Simulation summary

HfVW$_{2}$ (space group #216) | HSEsol | N(E) within ~0.2 eV of E$_{F}$ 0.975 states/eV per atom | mean carrier speed at the Fermi energy 5.773 10⁵ m/s
beta-HfMo2O8 (space group C2/c), +3% uniaxial strain along [100] | HISS | calculated band gap E$_{g}$ 5.3 eV